the gas-phase dissociative ionization e⁻ + NHBr2 → NHBr⁺ + Br + 2 e⁻ by ωB97M-V//ωB97X-D3(BJ) (remark: not checked against measurements; a ground state's spin is unsure) → thermodynamic threshold energy at 0 K 11.74 eV
Sr_Hf + V_O complex at the (010)-plane 180° domain wall in Pca2₁ orthorhombic HfO₂, same tetragonal distortion in both domains, no polar-layer offset, q = 0, complex at nonpolar parent coordinates (0, 0, 0) and (0.25, -0.25, 0.25), 3-coordinate O site, 53 Å² of DW per complex, DW motion without O leaving its cation tetrahedron by PBEsol on r²SCAN+rVV10 geometries (remark: not checked against measurements) → clean-wall barrier for an equal wall area 0.234 eV
amorphous In-Ga-Zn-O (In:Ga:Zn = 4:1:1), O atom (bonded to 1 In, 1 Ga and 1 Zn; to 2 In, 1 Ga and 1 Zn without the defect; 3.15 Å from the defect) at an O vacancy (charge 0; the missing O was bonded to 2 In, 1 Ga and 1 Zn; nearest metals Ga at 1.3 Å, In at 2.0 Å, In at 2.4 Å, Zn at 2.5 Å and In at 3.5 Å) by r2SCAN (remark: such values missed their lab check; a learned potential made the glass) → ¹⁷O quadrupolar coupling constant C_Q 3.93 MHz, η (EFG) 0.37
(100)-oriented HfF₄ surface, reaction Hf* + 4 F* + 2 CH3COOH(g) → Hf vacancy + HfF2(CH3COO)2(g) + 2 HF(g) at a top Hf atom (originally bonded to 6 F), surface unit cell of 1.52 nm² by r²SCAN+rVV10 (remark: this method missed its lab check on which materials etch) → overall reaction energy, normalized per atom removed 3.72 eV
amorphous In-Ga-Zn-O (In:Ga:Zn = 1:2:1), O atom (bonded to 3 Ga; 3.50 Å from the defect) at interstitial H (charge +1; as a hydroxyl; nearest metals Zn at 2.4 Å, Ga at 2.4 Å, In at 2.4 Å, Ga at 2.8 Å and In at 2.8 Å) by LAK on r²SCAN geometries (remark: such values missed their lab check; a learned potential made the glass) → ¹⁷O quadrupolar coupling constant C_Q 5.33 MHz
Pd3Pb2As (space group Cmc21), r2SCAN structure, axes c < b < a by r²SCAN + spin-orbit coupling → (ρ₀λ)_a, constant mean free path 29.5 ×10⁻¹⁶ Ω m², ρ₀λ product along b (constant mean free path approximation) 23.6 ×10⁻¹⁶ Ω m², product of bulk resistivity and electron mean free path for current along c, with constant mean free path 24.1 ×10⁻¹⁶ Ω m², resistivity times electron mean free path (same λ for all states, from the directional mean of the conductivity) 25.5 ×10⁻¹⁶ Ω m²
Me3Al on the unpassivated Au(111) surface, coverage 0.86 × 10¹⁴ cm⁻², molecular state by r²SCAN+rVV10 (remark: the real surface's reconstruction is left out) → E_def,surf 0.15 eV, adsorbate strain energy (distortion/interaction analysis) 1.82 eV, E_int between the deformed adsorbate and surface -2.99 eV, non-local dispersion part of the adsorption energy -0.55 eV
pseudomorphic Os on Pt(100) by r²SCAN+rVV10 (remark: this method missed its lab check on wetting) → formation energy per atom of monolayer 1 relative to the unstrained bulk metal (negative = wetting) 1.30 eV, change in surface energy on adding the first monolayer, relative to the bulk metal 2.71 J m⁻², mean adatom binding energy in the first ML, gas-phase atom reference (positive = bound) 7.26 eV, energy change per atom on swapping the first monolayer with the substrate's outermost layer -1.15 eV
reaction 1/2 [RhCl(PF3)2]2(g) + 2 AlI3(g) → RhAl(s) + AlClI2(g) + 2 PF3(g) + 2 I2(g) by CCSD(T) with measured sublimation enthalpies and rev-vdW-DF2's formation energy of the solid → reaction enthalpy ΔH at T = 298 K 1.95 eV
gas-phase reaction Al(CH3CH(CH2)CH3)2I → Al(CH3CH(CH2)CH3)2 + I by a collision-limit estimate on r²SCAN-D4//PBE0-D3(BJ) with Lindemann falloff (remark: not checked against measurements) → log10 of the upper-bound rate coefficient in s⁻¹ (300 °C, 100 Pa N₂ buffer gas) -15.8
β-Ga2O3 (space group C2/m), Ni on Ga's site, octahedral Ga site, charge -1, 2 unpaired electrons, no free-carrier scattering, 1e20 defects/cm³ by r²SCAN + T-matrix and Boltzmann transport (remark: this method missed its lab check on dopants that give free carriers; the defect's scattering is probably a little low; leaves out scattering by the defect's spin or reorientation; the longest shear waves are probably too slow) → mean inverse phonon lifetime at 1 THz from defect-induced force-constant changes alone 0.048 ns⁻¹
(101) surface of α-cristobalite SiO₂ with a single-silanol density of 4.9 nm⁻², Si atom (in a molecule with no bond to the surface; bonded to 2 H and 2 N) of intact adsorbed SiH2(NHtBu)2, coverage 0.61 × 10¹⁴ cm⁻² by PBEsol ΔSCF on r²SCAN+rVV10 geometries (remark: its lab check passed, but had no case like this) → binding energy Eb of the silicon 2p3/2 level with respect to the vacuum level of the surface without adsorbates (calibrated to one measured line) 106.78 eV, ΔEB(Si 2p3/2) relative to the substrate line -1.63 eV
interstitial O₂ in a-InGaZnO with In:Ga:Zn = 1:3:2, charge -2, as a peroxide ion, with O bonded to Ga at 2.01 Å, In at 2.25 Å, and O bonded to In at 2.14 Å, Zn at 2.31 Å, In at 2.59 Å by r2SCAN (remark: a learned potential made the glass) → O–O bond distance 1.479 Å, highest harmonic vibrational frequency of the defect atoms (host fixed) 872 cm-1, mean QTAIM charge of those O atoms -0.72 e
reaction CNH₂(a) → CNH(a) + H(a) on PtSi(011), Si termination, b < a < c axis convention by harmonic transition-state theory on RPBE//rev-vdW-DF2 (remark: the surface itself rearranges) → log10(k1/s⁻¹), forward step, T = 200 °C 5.8, log10(k1/s⁻¹), forward step, T = 300 °C 7.1, log10(k1/s⁻¹), forward step, T = 400 °C 8.1
silicon (Si), C_{Si}-Pt_{Si} pair, charge -1, spin 1/2, about Cs symmetry, nucleus: Pt with 1 C at 2.19 Å and 3 Si at 2.34 to 2.40 Å, part of the defect and with the most spin by r²SCAN on HSE06 geometries (remark: transition-metal guests' couplings missed their lab check; the orbital term is left out, and may be large; in a test radical the isotropic part was over 25% off the all-electron value) → ¹⁹⁵Pt dipolar hyperfine constant A_dip (A∥ = A_iso + 2A_dip) 221 MHz
In adatom on free-standing graphene with a divacancy by HSE06+rVV10 on r²SCAN+rVV10 geometries (remark: not checked against measurements; a trap on the path costs more to leave; leaving the opening costs more) → permeation barrier across the sheet, referenced to the landing site 0.83 eV
pair of neutral Ge and Os atoms in vacuum, energetically lowest electronic state obtained by scalar-relativistic r²SCAN → E(HOMO) at a distance of 0.35 Å -2.63 eV, E(HOMO) at a distance of 0.4 Å -2.94 eV, E(HOMO) at a distance of 0.45 Å -3.11 eV, E(HOMO) at a distance of 0.5 Å -3.68 eV, E(HOMO) at a distance of 0.6 Å -4.94 eV, E(HOMO) at a distance of 0.7 Å -4.91 eV
elementary step cyclo[C(O)CH₂CHCHCHCHCHCH]* + O* -> cyclo[C(O)CHCHCHCHCHCHCH]* + OH* on the Cu(111) surface by optB88-vdW//rev-vdW-DF2 (remark: the same calculation in rev-vdW-DF2 missed its lab check) → activation barrier from reactants adsorbed at infinite separation 0.71 eV
pair of neutral I and Lu atoms in vacuum, lowest-lying state found, classical elastic scattering, repulsive part of the interaction, Lu initially at rest, vs. I lab kinetic energy by scalar-relativistic r²SCAN (remark: not checked against measurements) → Sn at 173 eV 489 eV Å², Sn at 518 eV 926 eV Å², Sn at 1725 eV 1740 eV Å², Sn at 5176 eV 2930 eV Å²
non-crystalline InGaZnO₄ formed by cooling at 3 kelvin per picosecond, O atom (bonded to 1 In, 1 Ga and 1 Zn; to 1 In, 1 Ga and 2 Zn without the defect; 2.71 Å from the defect) at an O vacancy (charge +2; the missing O was bonded to 1 In, 2 Ga and 1 Zn; nearest metals In at 2.2 Å, Zn at 2.4 Å, Ga at 2.5 Å, Ga at 2.8 Å and In at 3.1 Å) by HSE06 on r²SCAN geometries (remark: such values missed their lab check; a learned potential made the glass) → ¹⁷O quadrupolar coupling constant C_Q 4.59 MHz
CuAu-ordered AlGaAs₂, point defect Rh_{Ga}, atomically ordered alloy by G0W0@r²SCAN + r²SCAN relaxation energies (remark: less sure for a partly filled d or f shell; a charge may not be stable; not converged with the cell's size; not checked against measurements) → charge-state transition level (+1/+2) referenced to the VBM 0.20 eV
a free-standing (101) film of 12 cation layers cut from non-polar orthorhombic (Pbcn) ZrO2, indexed on a 5.0 × 5.6 × 5.2 Å cell, bare by r²SCAN+rVV10 (remark: not checked against measurements; the Pbcn crystal isn't quite a minimum; the film left that phase as it relaxed, and what it became depends on the search) → average bond length d_avg in cation layer 1 from the surface (mean of both sides of the slab) 2.136 Å, average bond length d_avg in cation layer 2 from the surface (mean of both sides of the slab) 2.155 Å, average bond length d_avg in cation layer 3 from the surface (mean of both sides of the slab) 2.125 Å, average bond length d_avg in cation layer 4 from the surface (mean of both sides of the slab) 2.135 Å, average bond length d_avg in cation layer 5 from the surface (mean of both sides of the slab) 2.130 Å, average bond length d_avg in cation layer 6 from the surface (mean of both sides of the slab) 2.131 Å
4H-silicon carbide (space group No. 186), point defect Cr_{C}, 4H structure, Cr relaxed from the quasi-cubic C site to an interstitial-like position next to the vacancy, defect charge +1, 3 unpaired spins, no electron-phonon scattering, defect density 1e20 cm^-3, orientationally averaged by PBEsol (partly with r²SCAN force constants) + T-matrix and Boltzmann transport (remark: the same calculation in r2SCAN missed its lab check on dopants that give free carriers; the defect's scattering is probably a little low; leaves out scattering by the defect's spin or reorientation; from a small supercell, whose images affect the defect strongly) → κL at 200 K 209 W m⁻¹ K⁻¹, κL at 400 K 102 W m⁻¹ K⁻¹, κL at 600 K 73.1 W m⁻¹ K⁻¹
sapphire (alumina), point defect Hᵢ, defect charge of +1 by r2SCAN → q_Bader(O) averaged over 2 atoms 3.2 Å from the defect center -1.67 e, QTAIM charge of a single O atom 3.7 Å away from the defect centre -1.67 e
H-covered Ge(100) at 9.4 H atoms/nm², starting from the clean p(2×2) buckled-dimer surface, surface unit cell of 1.28 nm² by r²SCAN+rVV10 (remark: a rebuilt layer, which a real surface needn't reach) → broken back-bond count per simulation cell 2
CH₂C(O)CHC(CH)O(a) → CH₂C(O)CHC(C)O(a) + H(a) on the Mo(321) facet by harmonic transition-state theory on optB88-vdW//rev-vdW-DF2 (remark: the same calculation in rev-vdW-DF2 missed its lab check on barriers) → log10(k1/s⁻¹), forward step, T = 200 °C 10.5, log10(k1/s⁻¹), forward step, T = 300 °C 11.0, log10(k1/s⁻¹), forward step, T = 400 °C 11.4, common logarithm of the rate constant of the back reaction in s⁻¹ per site, at 300 °C and unit coverages 4.6
Ru_Ti substitutional defect in amorphous TiB₂, arithmetic mean over sites by r2SCAN (remark: a learned potential made the glass) → q_Bader(Ru) -0.14 e, volume enclosed by the zero-flux surfaces around Ru 15.3 Å3, μ(Ru) 0.0 μ_B, distance from Ru to its nearest neighbor 2.18 Å
SiH3Cl adsorbed on Si-terminated C49-TiSi2(021) (axes a < c < b) by optB88-vdW//rev-vdW-DF2 (remark: the same calculation in rev-vdW-DF2 missed its lab check on binding energies) → adsorption Gibbs free energy ΔG_ads(T, p) at T = 200 °C and p = 10 Pa, harmonic approximation 0.77 eV, adsorption Gibbs free energy ΔG_ads(T, p) at T = 300 °C and p = 10 Pa, harmonic approximation 1.01 eV, adsorption Gibbs free energy ΔG_ads(T, p) at T = 400 °C and p = 10 Pa, harmonic approximation 1.24 eV
amorphous In-Ga-Zn oxide (In:Ga:Zn = 1:1:2), O atom (neighbours Ga at 1.84 Å (which has 5 O), Zn at 1.96 Å (4 O), In at 2.09 Å (6 O)), defect-free, quenched sample 1 by HSE06 ΔSCF on r²SCAN geometries (remark: not checked against measurements; a learned potential made the glass) → ΔEB(O 1s) with respect to the pristine-film O average -0.27 eV
the reaction SiCl* + H* → HCl* + Si* on Co/Si-terminated CoSi(100) precovered with 16.2 Si per nm², 1.17 nm² cell by RPBE//rev-vdW-DF2 (remark: not checked against measurements; the surface itself rearranges; the layer rearranges into a lower form than its reference; an adsorbed state may be short-lived; the layer is metastable) → reaction energy with each species adsorbed separately 1.43 eV
gas-phase reaction ZnH(CF3) → Zn(CF3) + H by a collision-limit estimate on CCSD(T)//PBE0-D3(BJ) (remark: not checked against measurements) → upper limit of log10 k∞ (k∞ in s⁻¹) at 200 °C -20.8, upper limit of log10 k∞ (k∞ in s⁻¹) at 300 °C -14.2, upper limit of log10 k∞ (k∞ in s⁻¹) at 400 °C -9.6
W/a-Al₂O₃/W junction with (110)-oriented electrodes, Al atom (bonded to 3 O at 1.87 to 1.97 Å and 3 W at 2.62 to 3.05 Å; 2.2 Å into the amorphous Al2O3 from the electrode's outer plane) in a stack by LAK ΔSCF on r²SCAN geometries (remark: atoms' shifts narrowly missed their lab check; one small model of the interface; the stack has a lower, rebuilt form; the shift's zero is unsure by a few tenths of an eV; the frozen core made Al's shifts 12% off in test molecules) → Al 2p core-level shift with respect to the mean binding energy in a-Al₂O₃ 3–5.5 Å from the metal -1.37 eV